{"formula": "hafnium oxide (HfO₂)", "sg": "Pca2₁", "case": "F_O-Ti_Hf associate, charge -1, spin 1, on the O site with 3 Hf at a mean 2.10 Å, about C1 symmetry, nucleus: Hf with 7 O at 2.06 to 2.23 Å, 3.32 Å from the atom with the most spin", "xc": "r²SCAN on HSE06 geometries", "remark": "hardly checked against measurements for such a metal; the electron may be partly the host's own; the isotropic part lacks core polarization", "¹⁷⁷Hf Fermi contact hyperfine interaction [MHz]": 2.42, "dipolar ¹⁷⁷Hf hyperfine coupling constant T (A∥ = a_iso + 2T) [MHz]": -0.20}